Relaxed structures from a DFT study of Hf on Ag's site at the 1/2⟨110⟩ edge dislocation in Ag (Fm-3m)

They can include metastable forms and reference structures, such as a clean host or a free molecule. Learned potentials proposed many of the starting structures, and made any amorphous part.

The defect in the dipole's cell (Ag743Hf), relaxed in PBEsol with the first 506 atoms held:
744
Lattice="44.7243 0 0 0.0742 28.0606 2.4825 0 0 9.93" pbc="T T T"
Ag 2.851 1.278 0.74
Ag 17.828 1.309 0.727
Ag 5.831 1.37 0.713
Ag 8.823 1.406 0.7
Ag 11.834 1.407 0.698
Ag 14.84 1.382 0.706
Ag 21.371 8.113 0.733
Ag 38.652 0.923 0.821
Ag 41.619 1.02 0.801
Ag 44.594 1.149 0.772
Ag 2.205 8.219 0.763
Ag 18.615 8.267 0.823
Ag 4.942 8.344 0.886
Ag 15.89 8.344 0.969
Ag 7.666 8.354 1.034
Ag 10.408 8.318 1.119
Ag 13.159 8.323 1.093
Ag 7.291 3.689 1.427
Ag 10.323 3.689 1.405
Ag 13.361 3.683 1.412
Ag 16.388 3.652 1.448
Ag 1.283 3.509 1.516
Ag 19.396 3.549 1.497
Ag 4.277 3.631 1.471
Ag 28.517 10.221 1.529
Ag 31.339 10.193 1.513
Ag 34.165 10.188 1.512
Ag 36.99 10.206 1.524
Ag 39.812 10.262 1.542
Ag 37.128 3.201 1.586
Ag 40.073 3.27 1.574
Ag 43.03 3.377 1.551
Ag 25.702 10.288 1.553
Ag 22.903 10.407 1.585
Ag 42.62 10.367 1.566
Ag 0.684 10.513 1.605
Ag 20.121 10.562 1.635
Ag 39.712 17.345 1.584
Ag 3.462 10.659 1.667
Ag 6.243 10.733 1.748
Ag 17.342 10.686 1.708
Ag 42.49 17.479 1.653
Ag 0.55 17.631 1.697
Ag 3.353 17.748 1.724
Ag 6.171 17.817 1.743
Ag 14.646 17.824 1.748
Ag 17.464 17.769 1.726
Ag 9.02 10.729 1.817
Ag 11.79 10.718 1.832
Ag 14.562 10.723 1.789
Ag 8.997 17.844 1.758
Ag 11.822 17.844 1.761
Ag 8.808 5.973 2.09
Ag 11.844 5.965 2.076
Ag 14.892 5.957 2.115
Ag 17.975 5.896 2.209
Ag 5.738 5.956 2.161
Ag 41.464 5.625 2.344
Ag 23.972 5.651 2.331
Ag 44.409 5.737 2.311
Ag 21.005 5.773 2.288
Ag 2.676 5.865 2.253
Ag 29.819 5.511 2.363
Ag 32.726 5.492 2.366
Ag 35.631 5.503 2.367
Ag 38.542 5.545 2.361
Ag 26.904 5.562 2.354
Ag 35.565 12.558 2.35
Ag 38.371 12.588 2.378
Ag 41.173 12.672 2.41
Ag 43.964 12.809 2.443
Ag 7.437 27.154 2.445
Ag 10.408 27.176 2.444
Ag 13.383 27.163 2.445
Ag 2.026 12.96 2.481
Ag 18.78 12.996 2.5
Ag 4.818 13.067 2.527
Ag 40.976 19.775 2.482
Ag 40.269 26.726 2.541
Ag 43.249 26.849 2.509
Ag 1.503 26.981 2.479
Ag 4.472 27.089 2.455
Ag 16.354 27.112 2.452
Ag 7.614 13.105 2.576
Ag 10.404 13.104 2.605
Ag 13.193 13.098 2.594
Ag 15.985 13.076 2.55
Ag 43.745 19.926 2.555
Ag 1.839 20.052 2.575
Ag 4.688 20.14 2.578
Ag 7.549 20.188 2.581
Ag 10.413 20.203 2.584
Ag 13.275 20.193 2.583
Ag 16.134 20.155 2.579
Ag 1.36 1.215 3.238
Ag 4.34 1.331 3.207
Ag 7.325 1.394 3.187
Ag 10.328 1.41 3.181
Ag 13.339 1.399 3.183
Ag 16.335 1.353 3.197
Ag 31.307 7.837 3.17
Ag 34.17 7.833 3.171
Ag 25.595 7.933 3.179
Ag 28.447 7.867 3.174
Ag 37.033 7.854 3.174
Ag 39.893 7.911 3.177
Ag 22.768 8.042 3.195
Ag 42.737 8.008 3.181
Ag 0.821 8.142 3.21
Ag 39.749 14.986 3.238
Ag 40.134 0.966 3.295
Ag 43.105 1.082 3.269
Ag 19.987 8.192 3.252
Ag 3.578 8.291 3.299
Ag 42.539 15.107 3.282
Ag 0.601 15.26 3.319
Ag 17.251 8.322 3.375
Ag 6.304 8.363 3.445
Ag 3.395 15.386 3.351
Ag 17.415 15.407 3.36
Ag 6.198 15.457 3.383
Ag 9.004 15.478 3.409
Ag 11.808 15.476 3.415
Ag 14.612 15.46 3.395
Ag 0.195 22.325 3.434
Ag 3.134 22.431 3.405
Ag 6.052 22.502 3.391
Ag 8.961 22.537 3.387
Ag 11.866 22.54 3.388
Ag 14.774 22.515 3.392
Ag 14.527 8.338 3.522
Ag 41.941 22.197 3.485
Ag 9.034 8.334 3.572
Ag 11.785 8.315 3.603
Ag 5.781 3.67 3.93
Ag 8.806 3.692 3.894
Ag 11.843 3.686 3.887
Ag 14.876 3.675 3.91
Ag 41.549 3.32 4.047
Ag 44.516 3.442 4.017
Ag 20.892 3.481 4.002
Ag 2.778 3.575 3.977
Ag 17.894 3.609 3.955
Ag 27.108 10.249 4.022
Ag 29.928 10.204 4.002
Ag 32.752 10.188 3.993
Ag 35.578 10.193 3.999
Ag 38.402 10.228 4.015
Ag 24.3 10.341 4.05
Ag 41.218 10.309 4.035
Ag 35.658 3.181 4.069
Ag 38.599 3.23 4.064
Ag 44.016 10.436 4.065
Ag 21.511 10.482 4.09
Ag 2.073 10.59 4.115
Ag 41.101 17.405 4.104
Ag 18.733 10.634 4.151
Ag 4.852 10.708 4.189
Ag 15.952 10.715 4.233
Ag 43.88 17.557 4.16
Ag 1.949 17.695 4.195
Ag 4.76 17.789 4.216
Ag 7.584 17.835 4.234
Ag 10.41 17.846 4.244
Ag 13.234 17.837 4.239
Ag 16.056 17.802 4.22
Ag 43.327 24.556 4.23
Ag 1.575 24.684 4.197
Ag 4.529 24.784 4.176
Ag 7.472 24.844 4.168
Ag 16.298 24.805 4.175
Ag 10.412 24.866 4.168
Ag 13.353 24.854 4.169
Ag 7.633 10.738 4.27
Ag 10.406 10.721 4.314
Ag 13.175 10.72 4.3
Ag 40.337 24.427 4.273
Ag 16.433 5.937 4.64
Ag 7.278 5.972 4.6
Ag 10.327 5.968 4.559
Ag 13.363 5.963 4.571
Ag 19.499 5.839 4.736
Ag 4.199 5.92 4.693
Ag 28.363 5.532 4.842
Ag 31.273 5.498 4.847
Ag 34.178 5.494 4.849
Ag 37.086 5.52 4.848
Ag 25.441 5.602 4.827
Ag 40.001 5.581 4.837
Ag 22.495 5.708 4.795
Ag 42.932 5.678 4.812
Ag 1.173 5.801 4.769
Ag 36.968 12.568 4.845
Ag 39.773 12.623 4.877
Ag 42.57 12.736 4.909
Ag 0.633 12.886 4.944
Ag 39.609 19.711 4.902
Ag 2.988 27.04 4.948
Ag 5.954 27.127 4.931
Ag 14.869 27.143 4.93
Ag 17.839 27.069 4.942
Ag 8.922 27.17 4.926
Ag 11.896 27.174 4.927
Ag 20.174 12.93 4.96
Ag 3.421 13.022 4.986
Ag 17.383 13.045 5.007
Ag 6.216 13.094 5.035
Ag 42.354 19.851 5.01
Ag 38.779 26.68 5.037
Ag 41.759 26.784 5.008
Ag 44.739 26.916 4.976
Ag 9.01 13.107 5.078
Ag 11.798 13.101 5.087
Ag 14.588 13.092 5.058
Ag 0.425 19.994 5.052
Ag 3.261 20.101 5.06
Ag 6.118 20.168 5.062
Ag 8.981 20.199 5.065
Ag 11.844 20.201 5.067
Ag 14.705 20.178 5.064
Ag 44.594 1.149 5.736
Ag 2.851 1.278 5.705
Ag 17.828 1.309 5.692
Ag 5.831 1.37 5.678
Ag 8.823 1.406 5.665
Ag 11.834 1.407 5.663
Ag 14.84 1.382 5.671
Ag 29.877 7.848 5.654
Ag 32.739 7.832 5.652
Ag 35.602 7.84 5.655
Ag 27.019 7.895 5.659
Ag 38.464 7.878 5.658
Ag 24.177 7.982 5.667
Ag 41.318 7.954 5.66
Ag 21.371 8.113 5.698
Ag 44.147 8.07 5.673
Ag 2.206 8.219 5.728
Ag 38.352 14.95 5.695
Ag 41.145 15.039 5.744
Ag 38.651 0.923 5.786
Ag 41.619 1.02 5.766
Ag 18.615 8.267 5.788
Ag 43.932 15.184 5.784
Ag 1.997 15.329 5.818
Ag 4.796 15.429 5.849
Ag 18.814 15.36 5.824
Ag 4.942 8.344 5.851
Ag 15.89 8.344 5.934
Ag 16.013 15.44 5.86
Ag 7.601 15.472 5.88
Ag 10.407 15.479 5.898
Ag 13.21 15.471 5.89
Ag 43.437 22.262 5.939
Ag 1.668 22.382 5.9
Ag 4.594 22.471 5.879
Ag 7.507 22.523 5.871
Ag 10.414 22.542 5.87
Ag 13.32 22.531 5.872
Ag 16.231 22.489 5.879
Ag 7.666 8.354 5.999
Ag 40.428 22.137 6.005
Ag 10.408 8.318 6.084
Ag 13.159 8.323 6.058
Ag 4.277 3.631 6.436
Ag 7.291 3.689 6.392
Ag 10.324 3.689 6.37
Ag 13.361 3.683 6.378
Ag 16.388 3.652 6.413
Ag 40.073 3.27 6.54
Ag 43.03 3.377 6.516
Ag 1.283 3.509 6.481
Ag 19.396 3.549 6.462
Ag 28.517 10.221 6.494
Ag 31.34 10.193 6.478
Ag 34.165 10.188 6.477
Ag 36.99 10.206 6.489
Ag 25.702 10.289 6.518
Ag 39.812 10.262 6.507
Ag 42.62 10.367 6.531
Ag 39.712 17.345 6.549
Ag 37.128 3.201 6.55
Ag 22.903 10.407 6.55
Ag 0.684 10.512 6.57
Ag 20.121 10.562 6.6
Ag 3.462 10.659 6.632
Ag 42.49 17.479 6.618
Ag 8.942 24.859 6.65
Ag 6.243 10.733 6.713
Ag 17.343 10.687 6.673
Ag 0.55 17.631 6.662
Ag 3.353 17.748 6.689
Ag 6.171 17.817 6.708
Ag 8.997 17.844 6.723
Ag 11.822 17.844 6.725
Ag 14.646 17.824 6.713
Ag 17.464 17.769 6.691
Ag 41.834 24.489 6.733
Ag 0.092 24.622 6.695
Ag 3.054 24.738 6.667
Ag 6.001 24.819 6.653
Ag 14.825 24.834 6.654
Ag 11.883 24.864 6.651
Ag 9.02 10.73 6.781
Ag 11.79 10.718 6.797
Ag 14.563 10.723 6.754
Ag 11.843 5.965 7.041
Ag 5.738 5.956 7.126
Ag 8.807 5.973 7.055
Ag 14.893 5.957 7.08
Ag 2.676 5.865 7.218
Ag 17.974 5.896 7.174
Ag 29.819 5.511 7.328
Ag 32.726 5.492 7.331
Ag 35.631 5.503 7.332
Ag 38.542 5.546 7.326
Ag 26.904 5.562 7.319
Ag 41.464 5.625 7.309
Ag 23.972 5.651 7.296
Ag 44.409 5.737 7.276
Ag 21.005 5.773 7.252
Ag 35.565 12.558 7.314
Ag 38.371 12.589 7.343
Ag 41.173 12.673 7.375
Ag 43.964 12.809 7.408
Ag 2.026 12.96 7.446
Ag 40.976 19.775 7.447
Ag 1.503 26.981 7.444
Ag 4.472 27.089 7.42
Ag 16.354 27.112 7.416
Ag 7.437 27.154 7.41
Ag 10.408 27.176 7.409
Ag 13.383 27.163 7.411
Ag 18.78 12.996 7.465
Ag 4.818 13.067 7.492
Ag 7.614 13.105 7.541
Ag 15.985 13.076 7.515
Ag 43.745 19.926 7.52
Ag 1.839 20.052 7.54
Ag 4.688 20.14 7.543
Ag 7.549 20.188 7.546
Ag 10.413 20.203 7.549
Ag 13.275 20.193 7.548
Ag 16.134 20.155 7.544
Ag 40.269 26.726 7.506
Ag 43.249 26.849 7.474
Ag 10.404 13.104 7.57
Ag 13.192 13.098 7.559
Ag 10.327 1.41 8.146
Ag 13.339 1.398 8.148
Ag 31.307 7.837 8.135
Ag 34.17 7.833 8.136
Ag 25.595 7.933 8.144
Ag 28.447 7.867 8.139
Ag 37.033 7.854 8.139
Ag 39.893 7.911 8.141
Ag 42.737 8.008 8.146
Ag 43.105 1.082 8.234
Ag 1.36 1.215 8.203
Ag 4.34 1.331 8.172
Ag 7.325 1.394 8.152
Ag 16.335 1.353 8.162
Ag 22.768 8.043 8.16
Ag 0.821 8.142 8.175
Ag 19.987 8.192 8.217
Ag 39.749 14.986 8.203
Ag 42.539 15.107 8.247
Ag 40.134 0.966 8.26
Ag 3.578 8.291 8.264
Ag 17.251 8.322 8.34
Ag 0.601 15.26 8.284
Ag 3.395 15.386 8.316
Ag 17.414 15.407 8.325
Ag 6.198 15.457 8.348
Ag 6.304 8.363 8.41
Ag 9.004 15.478 8.374
Ag 11.808 15.476 8.38
Ag 14.612 15.46 8.36
Ag 41.941 22.198 8.45
Ag 0.196 22.325 8.399
Ag 3.134 22.43 8.37
Ag 6.052 22.502 8.356
Ag 8.961 22.537 8.352
Ag 11.866 22.54 8.353
Ag 14.774 22.515 8.357
Ag 9.034 8.333 8.537
Ag 14.527 8.338 8.487
Ag 11.785 8.315 8.568
Ag 2.778 3.575 8.942
Ag 17.894 3.609 8.92
Ag 5.782 3.67 8.895
Ag 8.805 3.692 8.86
Ag 11.843 3.686 8.852
Ag 14.877 3.675 8.874
Ag 35.658 3.181 9.034
Ag 38.599 3.23 9.029
Ag 41.55 3.319 9.012
Ag 44.516 3.442 8.982
Ag 20.893 3.481 8.967
Ag 27.108 10.249 8.987
Ag 29.928 10.204 8.967
Ag 32.752 10.188 8.958
Ag 35.578 10.193 8.964
Ag 38.402 10.228 8.98
Ag 24.3 10.341 9.015
Ag 41.218 10.309 9
Ag 44.016 10.436 9.03
Ag 21.51 10.483 9.055
Ag 2.073 10.59 9.08
Ag 18.732 10.634 9.116
Ag 41.101 17.405 9.068
Ag 43.88 17.557 9.124
Ag 4.529 24.783 9.141
Ag 7.472 24.844 9.133
Ag 16.298 24.805 9.14
Ag 10.413 24.866 9.133
Ag 13.353 24.854 9.134
Ag 4.852 10.708 9.154
Ag 7.633 10.737 9.235
Ag 15.952 10.715 9.198
Ag 1.949 17.695 9.159
Ag 4.761 17.789 9.18
Ag 7.584 17.835 9.198
Ag 10.41 17.847 9.208
Ag 13.234 17.837 9.203
Ag 16.056 17.802 9.184
Ag 40.337 24.427 9.238
Ag 43.327 24.556 9.195
Ag 1.575 24.684 9.162
Ag 10.405 10.721 9.279
Ag 13.175 10.721 9.265
Ag 10.328 5.968 9.524
Ag 13.363 5.963 9.535
Ag 16.434 5.937 9.606
Ag 7.278 5.973 9.566
Ag 1.173 5.801 9.734
Ag 19.5 5.839 9.701
Ag 4.199 5.92 9.658
Ag 28.363 5.532 9.807
Ag 31.273 5.498 9.812
Ag 34.178 5.494 9.814
Ag 37.086 5.52 9.813
Ag 25.441 5.602 9.792
Ag 40.001 5.581 9.802
Ag 22.495 5.708 9.76
Ag 42.932 5.678 9.777
Ag 36.968 12.568 9.81
Ag 39.773 12.623 9.842
Ag 42.57 12.736 9.874
Ag 0.633 12.886 9.909
Ag 20.174 12.93 9.925
Ag 39.609 19.711 9.866
Ag 44.739 26.916 9.94
Ag 2.988 27.04 9.912
Ag 5.954 27.127 9.895
Ag 14.869 27.143 9.894
Ag 17.839 27.069 9.906
Ag 8.921 27.17 9.89
Ag 11.896 27.174 9.892
Ag 3.421 13.022 9.951
Ag 17.383 13.045 9.972
Ag 6.216 13.094 10
Ag 9.01 13.106 10.043
Ag 14.588 13.092 10.023
Ag 42.354 19.851 9.974
Ag 0.425 19.994 10.016
Ag 3.261 20.101 10.024
Ag 6.118 20.168 10.026
Ag 8.981 20.199 10.029
Ag 11.844 20.201 10.031
Ag 14.705 20.178 10.028
Ag 38.779 26.68 10.001
Ag 41.759 26.784 9.972
Ag 11.798 13.101 10.052
Ag 29.877 7.848 10.619
Ag 32.739 7.832 10.617
Ag 35.602 7.84 10.62
Ag 27.019 7.895 10.624
Ag 38.464 7.878 10.623
Ag 24.177 7.982 10.632
Ag 41.318 7.954 10.625
Ag 44.147 8.07 10.638
Ag 38.352 14.95 10.66
Ag 41.145 15.039 10.708
Ag 43.932 15.184 10.748
Ag 1.997 15.329 10.782
Ag 4.796 15.429 10.813
Ag 16.014 15.439 10.824
Ag 18.814 15.36 10.788
Ag 7.601 15.472 10.844
Ag 4.595 22.471 10.843
Ag 7.507 22.523 10.835
Ag 10.414 22.542 10.834
Ag 13.32 22.531 10.836
Ag 16.231 22.489 10.843
Ag 10.406 15.479 10.862
Ag 13.21 15.471 10.854
Ag 43.437 22.262 10.903
Ag 1.668 22.382 10.864
Ag 40.428 22.137 10.969
Ag 3.054 24.739 11.631
Ag 6.002 24.819 11.617
Ag 14.825 24.834 11.618
Ag 8.943 24.859 11.614
Ag 11.883 24.864 11.615
Ag 41.834 24.489 11.697
Ag 0.092 24.622 11.659
Ag 26.768 0.946 0.815
Ag 29.739 0.881 0.824
Ag 32.719 0.868 0.828
Ag 35.687 0.871 0.828
Ag 23.787 1.063 0.795
Ag 20.812 1.188 0.761
Ag 22.382 3.417 1.54
Ag 28.305 3.218 1.578
Ag 31.246 3.176 1.584
Ag 34.191 3.173 1.588
Ag 25.354 3.296 1.565
Ag 25.829 17.364 1.589
Ag 23.055 17.517 1.654
Ag 20.268 17.665 1.698
Ag 32.768 19.718 2.147
Ag 30.012 19.713 2.198
Ag 35.519 19.691 2.202
Ag 32.762 12.556 2.337
Ag 38.245 19.675 2.344
Ag 27.154 12.607 2.387
Ag 29.958 12.567 2.354
Ag 24.356 12.706 2.421
Ag 27.293 19.661 2.375
Ag 21.567 12.852 2.458
Ag 24.569 19.809 2.489
Ag 25.277 26.772 2.539
Ag 22.302 26.888 2.501
Ag 19.326 27.015 2.471
Ag 21.802 19.962 2.552
Ag 18.983 20.08 2.574
Ag 31.289 26.643 2.574
Ag 34.29 26.627 2.57
Ag 37.287 26.648 2.563
Ag 28.277 26.675 2.557
Ag 19.319 1.253 3.226
Ag 28.583 14.944 3.194
Ag 31.374 14.932 3.153
Ag 34.161 14.929 3.151
Ag 36.955 14.932 3.187
Ag 25.787 15.007 3.245
Ag 28.253 0.912 3.298
Ag 31.225 0.867 3.307
Ag 34.201 0.86 3.311
Ag 37.17 0.891 3.308
Ag 25.281 0.997 3.287
Ag 22.304 1.119 3.261
Ag 22.998 15.145 3.287
Ag 20.212 15.298 3.324
Ag 20.625 22.359 3.433
Ag 17.691 22.454 3.403
Ag 23.591 22.234 3.474
Ag 26.637 22.109 3.576
Ag 38.897 22.092 3.569
Ag 29.739 22.078 3.658
Ag 32.789 22.068 3.667
Ag 35.822 22.06 3.652
Ag 32.77 17.316 3.918
Ag 35.543 17.299 3.946
Ag 23.871 3.352 4.037
Ag 27.22 17.309 4.043
Ag 30.001 17.306 3.953
Ag 38.322 17.309 4.024
Ag 26.831 3.249 4.058
Ag 29.776 3.19 4.066
Ag 32.718 3.17 4.068
Ag 24.444 17.437 4.107
Ag 21.666 17.596 4.161
Ag 18.869 17.723 4.195
Ag 22.218 24.594 4.227
Ag 19.25 24.717 4.191
Ag 34.301 24.344 4.345
Ag 28.224 24.365 4.304
Ag 31.269 24.353 4.347
Ag 37.329 24.352 4.316
Ag 25.207 24.459 4.268
Ag 31.398 19.715 4.639
Ag 34.151 19.709 4.642
Ag 31.36 12.559 4.825
Ag 34.163 12.555 4.823
Ag 28.663 19.686 4.756
Ag 36.886 19.672 4.751
Ag 25.754 12.649 4.886
Ag 28.556 12.582 4.851
Ag 22.96 12.776 4.922
Ag 25.936 19.734 4.916
Ag 23.191 19.888 5.012
Ag 29.772 26.641 5.046
Ag 26.781 26.704 5.028
Ag 23.795 26.82 5.001
Ag 20.813 26.955 4.969
Ag 20.396 20.026 5.05
Ag 17.56 20.122 5.059
Ag 32.786 26.628 5.055
Ag 35.791 26.632 5.052
Ag 32.768 14.931 5.629
Ag 35.558 14.926 5.647
Ag 20.812 1.187 5.725
Ag 29.979 14.932 5.654
Ag 27.185 14.962 5.707
Ag 24.392 15.072 5.75
Ag 26.769 0.944 5.779
Ag 29.737 0.879 5.788
Ag 32.712 0.858 5.79
Ag 35.686 0.87 5.792
Ag 23.795 1.054 5.757
Ag 21.606 15.225 5.789
Ag 22.109 22.299 5.935
Ag 19.155 22.411 5.898
Ag 25.096 22.167 6.003
Ag 28.193 22.084 6.09
Ag 37.356 22.066 6.098
Ag 31.282 22.068 6.152
Ag 34.297 22.064 6.152
Ag 31.39 17.313 6.408
Ag 34.159 17.308 6.406
Ag 28.304 3.216 6.545
Ag 31.246 3.174 6.549
Ag 25.354 3.294 6.531
Ag 22.384 3.413 6.503
Ag 28.615 17.31 6.473
Ag 36.932 17.296 6.464
Ag 34.188 3.17 6.551
Ag 25.832 17.371 6.556
Ag 23.055 17.517 6.62
Ag 20.27 17.665 6.662
Ag 23.717 24.523 6.729
Ag 20.732 24.659 6.69
Ag 17.772 24.765 6.664
Ag 32.781 24.347 6.831
Ag 35.817 24.342 6.817
Ag 26.72 24.405 6.766
Ag 29.74 24.35 6.808
Ag 38.836 24.379 6.778
Ag 32.779 19.717 7.109
Ag 30.034 19.694 7.16
Ag 35.522 19.69 7.169
Ag 29.958 12.565 7.319
Ag 32.763 12.552 7.301
Ag 27.304 19.691 7.311
Ag 38.248 19.675 7.309
Ag 27.154 12.606 7.353
Ag 24.356 12.706 7.387
Ag 21.567 12.853 7.422
Ag 19.324 27.015 7.436
Ag 24.575 19.807 7.456
Ag 21.803 19.962 7.521
Ag 18.983 20.079 7.539
Ag 31.274 26.629 7.533
Ag 34.288 26.624 7.537
Ag 37.288 26.649 7.528
Ag 28.276 26.672 7.513
Ag 25.291 26.756 7.498
Ag 22.306 26.885 7.467
Ag 31.38 14.922 8.115
Ag 34.164 14.928 8.116
Ag 22.303 1.119 8.223
Ag 19.319 1.253 8.191
Ag 28.582 14.941 8.158
Ag 36.955 14.931 8.152
Ag 25.785 15.011 8.209
Ag 28.253 0.912 8.267
Ag 31.225 0.865 8.273
Ag 34.2 0.86 8.273
Ag 37.17 0.891 8.273
Ag 25.283 0.995 8.252
Ag 22.997 15.146 8.253
Ag 20.211 15.298 8.289
Ag 20.628 22.358 8.394
Ag 17.691 22.454 8.368
Ag 26.657 22.122 8.512
Ag 38.897 22.091 8.533
Ag 23.601 22.231 8.456
Ag 29.719 22.061 8.597
Ag 32.786 22.066 8.649
Ag 35.823 22.06 8.613
Ag 30.012 17.281 8.91
Ag 32.775 17.315 8.883
Ag 35.545 17.298 8.913
Ag 29.777 3.191 9.031
Ag 32.718 3.168 9.032
Ag 26.83 3.25 9.023
Ag 23.872 3.35 9
Ag 27.221 17.318 8.995
Ag 38.323 17.309 8.989
Ag 24.446 17.445 9.075
Ag 21.665 17.595 9.126
Ag 18.87 17.724 9.16
Ag 25.217 24.458 9.231
Ag 22.225 24.591 9.189
Ag 19.251 24.715 9.158
Ag 31.257 24.341 9.305
Ag 34.298 24.342 9.309
Ag 28.232 24.372 9.282
Ag 37.329 24.351 9.282
Ag 31.404 19.715 9.604
Ag 34.152 19.708 9.61
Ag 28.683 19.645 9.695
Ag 36.887 19.672 9.715
Ag 28.556 12.582 9.816
Ag 31.36 12.559 9.79
Ag 34.165 12.553 9.788
Ag 25.754 12.65 9.852
Ag 22.96 12.776 9.887
Ag 25.965 19.76 9.881
Ag 20.813 26.953 9.931
Ag 23.203 19.886 9.976
Ag 20.399 20.026 10.015
Ag 17.561 20.122 10.024
Ag 29.775 26.645 10.011
Ag 32.78 26.622 10.017
Ag 35.792 26.632 10.014
Ag 26.782 26.707 9.994
Ag 23.798 26.817 9.965
Ag 29.98 14.933 10.619
Ag 32.769 14.93 10.593
Ag 35.557 14.928 10.613
Ag 27.185 14.966 10.668
Ag 24.391 15.072 10.712
Ag 21.605 15.224 10.754
Ag 22.101 22.297 10.9
Ag 19.154 22.411 10.861
Ag 25.131 22.181 10.973
Hf 28.179 22.055 11.052
Ag 31.243 22.075 11.114
Ag 34.304 22.063 11.115
Ag 37.357 22.066 11.062
Ag 28.614 17.301 11.437
Ag 31.387 17.314 11.376
Ag 34.155 17.31 11.372
Ag 36.931 17.296 11.429
Ag 17.772 24.765 11.629
Ag 26.717 24.421 11.749
Ag 38.836 24.379 11.742
Ag 23.711 24.529 11.694
Ag 20.734 24.657 11.653
Ag 32.783 24.348 11.795
Ag 35.817 24.342 11.78
Ag 29.74 24.363 11.785
